Crystal	Symmetry	Functional	Result	lab value
elpasolite Rb₂NaScF₆	-	PBE	ρ_calc 3.50 g/cm³; energy above the convex hull of competing phases -33 meV/atom; cohesive energy of the solid 4.68 eV per atom	-
Li3In	Fm-3m	PBE	ρ_calc 3.06 g/cm³; energy above the convex hull of competing phases 3 meV/atom; cohesive energy of the solid 2.04 eV per atom; density of states at the Fermi energy 0.40 per eV per atom	-
NdTaO4	Cmc21	r2SCAN+rVV10	ρ_calc 8.17 g/cm³; energy above the convex hull of competing phases 45 meV/atom	-
tetragonal Co₄Be₃P	I4/mmm, #139	r2SCAN	ρ_calc 6.98 g/cm³; energy above the convex hull of competing phases -24 meV/atom; cohesive energy of the solid 4.60 eV per atom; density of states at the Fermi energy 0.19 per eV per atom	-
Li2ZnSiO4	I-4	r2SCAN+U	ρ_calc 3.50 g/cm³; energy above the convex hull of competing phases 11 meV/atom	-
LiFeO2	Pna21	r2SCAN	ρ_calc 3.60 g/cm³; energy above the convex hull of competing phases -90 meV/atom; cohesive energy of the solid 4.91 eV per atom	LiFeO2 (cubic, Fm-3m): density 4.368 g/cm³ (single crystal)
cubic Ag₄Mn₃O₈	P4₁32, #213	r2SCAN+U	ρ_calc 6.53 g/cm³; energy above the convex hull of competing phases 50 meV/atom	-
tetragonal Be₃SiB₂	I4̄2d, #122	r2SCAN	ρ_calc 2.48 g/cm³; cohesive energy of the solid 4.80 eV per atom	-